Simulation summary

At the TASK on r²SCAN geometries level, GaSb:Se (F-43m, [Se] = 1.1×10²¹ cm⁻³, 6.25% of the Sb sublattice) (regular array of uncharged dopant atoms, r2SCAN+rVV10-optimized cell of the undoped host, spin-orbit effects omitted) (remark: not checked against measurements) shows a dopant scattering potential for electrons (rms matrix element times cell volume, between states 1.03 Å⁻¹ apart and 0.17 eV from the band edge) of 94 eV Å³.

According to HSE06 on r²SCAN geometries, bulk AlAs (F-43m) in which 3.12% of the arsenic sites are occupied by sulfur (impurity density 6.8×10²⁰ cm⁻³) (without spin-orbit coupling, periodic arrangement of neutral dopant atoms, undoped bulk r2SCAN cell dimensions) (remark: not checked against measurements) has a dopant scattering potential for electrons (rms matrix element times cell volume, between states 1.11 Å⁻¹ apart and 0.00 eV from the band edge) of 54 eV Å³.

According to r2SCAN, Ge-doped InGaZnO4 (R3m, 4% of In sites, 4.9×10²⁰ cm⁻³) (Ga and Zn on separate crystal planes, periodically arranged neutral dopants, cell fixed to the undoped r2SCAN one, spin-orbit interaction omitted) (remark: not checked against measurements) has a dopant scattering potential for electrons (rms matrix element times cell volume, between states 0.50 Å⁻¹ apart and 0.80 eV from the band edge) of 77 eV Å³.

According to HSE06 on r²SCAN geometries, α-Ga2O3 (R-3c) doped with Hf on 3.12% of the Ga sites (1.3×10²¹ cm⁻³) (without spin-orbit coupling, periodic arrangement of neutral dopant atoms, undoped bulk r2SCAN cell dimensions) (remark: not checked against measurements) has a dopant scattering potential for electrons (rms matrix element times cell volume, between states 0.70 Å⁻¹ apart and 1.31 eV from the band edge) of 34 eV Å³.

At the TASK on r²SCAN geometries level, heavily Sb-doped Si3Ge (P-4m2) with 1.04% substitution on the Si sublattice (3.8×10²⁰ cm⁻³) (ordered alloy, neutral dopants (periodic supercell), site neighbored by 2 Si and 2 Ge, pristine r2SCAN lattice, site symmetry mm2, spin-orbit coupling excluded) (remark: not checked against measurements; another form is close in energy, and other methods may prefer it) shows a dopant scattering potential for electrons (rms matrix element times cell volume, between states 0.57 Å⁻¹ apart and 0.21 eV from the band edge) of 11 eV Å³.

At the LAK on r²SCAN geometries level, α-Ga2O3 (R-3c) doped with Ce on 3.12% of the Ga sites (1.3×10²¹ cm⁻³) (without spin-orbit coupling, periodic arrangement of neutral dopant atoms, undoped bulk r2SCAN cell dimensions) (remark: not checked against measurements; dopant states pin the Fermi level, so the carrier count is an estimate) shows a dopant scattering potential for electrons (rms matrix element times cell volume, between states 0.70 Å⁻¹ apart and 1.31 eV from the band edge) of 54 eV Å³.

At the r²SCAN on r²SCAN+rVV10 geometries level, hexagonal 2H-MoTe2 (P63/mmc) with Te sites 1% occupied by I (2.6×10²⁰ dopants/cm³) (layered bulk, neutral dopants in a periodic supercell, undoped r2SCAN+rVV10 lattice parameters, without SOC) (remark: not checked against measurements) shows a dopant scattering potential for electrons (rms matrix element times cell volume, between states 0.71 Å⁻¹ apart and 0.00 eV from the band edge) of 27 eV Å³.

According to LAK on r²SCAN geometries, S-doped InGaZnO4 (R3m, 2.78% of O sites substituted, 1.4×10²¹ cm⁻³) (Ga and Zn in separate layers, periodic neutral dopants, site beside 1 Ga and 3 Zn, undoped r2SCAN lattice, site symmetry m, no SOC) (remark: not checked against measurements; another form is close in energy, and other methods may prefer it) has a dopant scattering potential for electrons (rms matrix element times cell volume, between states 0.73 Å⁻¹ apart and 1.51 eV from the band edge) of 22 eV Å³.

At the r2SCAN level, rutile GeO2 (P42/mnm) with F on 1.04% of the O sites (7.5×10²⁰ cm⁻³) (periodic array of neutral dopants, at the undoped r2SCAN lattice, no spin-orbit coupling) (remark: not checked against measurements) shows a dopant scattering potential for electrons (rms matrix element times cell volume, between states 0.62 Å⁻¹ apart and 1.07 eV from the band edge) of 65 eV Å³.

At the HSE06 on r²SCAN geometries level, bulk InN (P63mc) in which germanium occupies 6.25% of the indium positions (impurity density 2.0×10²¹ cm⁻³) (without spin-orbit coupling, periodic arrangement of neutral dopant atoms, undoped bulk r2SCAN cell dimensions) (remark: not checked against measurements) shows a dopant scattering potential for electrons (rms matrix element times cell volume, between states 0.55 Å⁻¹ apart and 1.44 eV from the band edge) of 60 eV Å³.

According to r2SCAN, α-Ga2O3 in space group R-3c with Al on 1.56% of its Ga sites, N(Al) = 6.5×10²⁰ cm⁻³ (without spin-orbit coupling, periodic arrangement of neutral dopant atoms, undoped bulk r2SCAN cell dimensions) (remark: not checked against measurements) has a dopant scattering potential for electrons (rms matrix element times cell volume, between states 0.59 Å⁻¹ apart and 1.04 eV from the band edge) of 32 eV Å³.

According to TASK on r²SCAN geometries, c-SrTiO3:Ta (Pm-3m) with Ta_Ti on 6.25% of Ti sites, 1.0×10²¹ cm⁻³ (without spin-orbit coupling, periodic arrangement of neutral dopant atoms, undoped bulk r2SCAN cell dimensions) (remark: not checked against measurements; forms that distort the whole host were lower) has a dopant scattering potential for electrons (rms matrix element times cell volume, between states 0.80 Å⁻¹ apart and 0.09 eV from the band edge) of 2 eV Å³.

According to HSE06 on r²SCAN geometries, MgZnO2 (Pmc21) with 12.5% of the Mg sites occupied by Nb (2.6×10²¹ cm⁻³) (ordered-alloy model without spin-orbit coupling, periodic arrangement of neutral dopant atoms, undoped bulk r2SCAN cell dimensions) (remark: not checked against measurements) has a dopant scattering potential for electrons (rms matrix element times cell volume, between states 0.96 Å⁻¹ apart and 1.88 eV from the band edge) of 26 eV Å³.

At the HSE06 on r²SCAN geometries level, bulk AlP (F-43m) in which 3.12% of the phosphorus sites are occupied by sulfur (impurity density 7.6×10²⁰ cm⁻³) (without spin-orbit coupling, periodic arrangement of neutral dopant atoms, undoped bulk r2SCAN cell dimensions) (remark: not checked against measurements) shows a dopant scattering potential for electrons (rms matrix element times cell volume, between states 1.15 Å⁻¹ apart and 0.00 eV from the band edge) of 63 eV Å³.

According to r2SCAN, Si3Ge (P-4m2) with As on 0.521% of the Si sites (1.9×10²⁰ cm⁻³) (ordered alloy, periodic array of neutral dopants, site beside 2 Si and 2 Ge, at the undoped r2SCAN lattice, site symmetry mm2, no spin-orbit coupling) (remark: not checked against measurements; another form is close in energy, and other methods may prefer it) has a dopant scattering potential for electrons (rms matrix element times cell volume, between states 0.40 Å⁻¹ apart and 0.20 eV from the band edge) of 53 eV Å³.

According to LAK on r²SCAN geometries, bulk InSb (F-43m) in which 3.12% of the indium sites are occupied by yttrium (impurity density 4.5×10²⁰ cm⁻³) (regular array of uncharged dopant atoms, r2SCAN+rVV10-optimized cell of the undoped host, spin-orbit effects omitted) (remark: not checked against measurements) has a dopant scattering potential for electrons (rms matrix element times cell volume, between states 0.83 Å⁻¹ apart and 0.74 eV from the band edge) of 120 eV Å³.